Task: estimate the HSE06-D3(BJ)//r2SCAN+rVV10 result for a neutral P atom on Si's site in clean Si(001)-2x1, Ge top layer (in-plane supercell area 2.36 nm²) (remark: r2SCAN+rVV10 missed its lab check; its electronic state is in doubt; may include the trapping of the dopant's carrier).
Answer: segregation energy to the 2nd atomic layer from the 9th (negative = energetically favored) -0.61 eV, segregation energy from the ninth to the third atomic layer (between the dimer rows), negative if favourable -0.10 eV, segregation energy from the ninth to the third atomic layer (under a dimer row), negative if favourable -0.47 eV, energy of the atom in the fourth layer between the dimer rows relative to the ninth layer -0.12 eV, energy of the atom in the fourth layer under a dimer row relative to the ninth layer -0.47 eV and layer-9-to-layer-6 segregation energy, negative values favour segregation -0.14 eV

Task: estimate the r2SCAN+rVV10//PBE0-D3(BJ) result for the gas-phase reaction Ir(EtCp)(cod) → IrH(cod) + cyclo[C(CHCH3)CHCHCHCH] (cod: 1,5-cyclooctadiene) (remark: the same calculation in ωB97M-V missed its lab check on main-group barriers; the saddle lies below the separated products).
Answer: activation enthalpy at 298 K (one step) 296.9 kJ mol⁻¹

Task: estimate the harmonic transition-state theory on RPBE//rev-vdW-DF2 result for the conversion of adsorbed CH3C(O)CHC(CH2)O and adsorbed oxygen into adsorbed CH2C(O)CHC(CH2)O and adsorbed OH on Mo(111).
Answer: log10(kf/s⁻¹) at 200 °C, per site at unit coverages 6.8, log10(kf/s⁻¹) at 300 °C, per site at unit coverages 7.7, log10(kf/s⁻¹) at 400 °C, per site at unit coverages 8.4 and log10 of the reverse rate constant in s⁻¹ at 300 °C, per site at unit coverages 7.7

Q: What does PBE0-D3(BJ)//ωB97X-D3(BJ) give for the gas-phase dissociative electron attachment e⁻ + ZrCl4 → ZrCl3⁻ + Cl (remark: not checked against measurements; a ground state's spin is unsure)?
A: The minimum energy thermochemically required for the reaction at 0 K is 3.57 eV.

Q: What does PBE0-D3(BJ) on r2SCAN+rVV10 geometries give for one N2 molecule in amorphous Al2SiO5 (at one cell's lowest site, centred 2.71 Å from the nearest atom of the undisturbed glass, closest contact N to Al 2.34 Å) (remark: not checked against measurements; a learned potential made the glass)?
A: The E(host + dissolved gas) − E(host) − E(free gas) is -0.32 eV.

Task: estimate the hybrid DFT (HSE06) result for Pca2₁ ZrO2 with 6.25% La on cation sites and 3.12% H on anion sites (fully relaxed Zr30La2O62H2 supercell, one special quasi-random structure) (remark: not checked against measurements).
Answer: BH 193 GPa and GH 100 GPa

Task: estimate the hybrid DFT (HSE06) result for the La_Sc defect in cubic Sc2O3 in Ia-3 (Wyckoff 8a site, 6-fold coordinated by O, mean neighbour distance 2.12 Å) (remark: less sure for a partly filled d or f shell; the host's gap may be too narrow).
Answer: (0/1+) defect level above the top of the valence band 0.45 eV and (0/1+) defect level below the bottom of the conduction band 5.26 eV

Task: estimate the r2SCAN+rVV10 result for an inhibitor layer of 1-hexyne (bound by BuCCH → C6H9* + ½ H2) on Ru(0001) (clean surface) (in-plane cell area 1.57 nm²) (remark: this method missed its lab check on layers' densities and losses).
Answer: saturated surface coverage, with filling stopped when sites run out or the energy gain per further molecule is more than 2.0 eV below that of the first 6.3 molecules per nm²

Q: What does LDA on r2SCAN+rVV10 geometries give for an interstitial O at the 180° domain wall on (010) in polar orthorhombic (Pca21) Hf0.5Zr0.5O2 (with the tetragonal pattern reversed and the polar layers in register, which is locally Pbca, cations ordered in planes that alternate along c, charge -2, defect at (0.5, 0, 1) of the non-polar parent's cell, one defect per 53 Å² of wall) (remark: not checked against measurements; the defect partly reverses its neighbours; the defect changes its form as the wall passes; a layer can be half reversed, so the wall's places are only nominal; the extra O can hold its layer partly reversed; uncorrected for its images' field, which can attract the wall)?
A: The trapping energy of the defect at the domain wall, positive if attractive is 0.020 eV.

Task: estimate the DFT-LDA result for a (111) superlattice of perovskite SrTiO3 and CaZrO3 (3 and 1 cation planes in turn, stress-free, space group R3, pseudocubic axes a ≤ b ≤ c, single domain at 0 K and fixed strain) (remark: the same calculation in r2SCAN+rVV10 missed its lab check; the cell is polar, so this may be a frozen ferroelectric's response; omits the quantum motion that keeps real SrTiO3 non-polar).
Answer: smallest eigenvalue of the static dielectric tensor 61.5, intermediate principal static dielectric constant 62.6 and largest principal component of the total (electronic + ionic) static dielectric tensor 63.8

Task: estimate the ωB97M-V/C-PCM//B3LYP-D4 result for the aqueous cleavage of the Ti-O bond of Ti(OH)3-OTi(OH)3 (a cluster model of TiO2) by NH3 (3 further explicit waters, etchant at 1 mol/L, a path on which the metal first binds the new group) (remark: this method missed its lab check; includes the metal's uptake of water; the metal may hold too few waters; forms with a further bridge, which can be much lower, were left out).
Answer: G(product complex) − G(separated reactants) at 25 °C 32.6 kJ mol⁻¹

Q: What does r2SCAN on r2SCAN+rVV10 geometries give for reacted Mo(CO)6 (turned into C6H2MoNO6 (with NH2 from the slab, on Si)) on amorphous Si3N4 with NH2 and NH surface densities of 4.3 and 4.3 nm⁻², respectively (coverage 0.86 × 10¹⁴ cm⁻²) (remark: one small patch, and a learned potential made the glass; the surface is metastable, as it has a lower form; other products may be lower)?
A: The change in vacuum level on adsorption (after minus before) is 1.44 eV.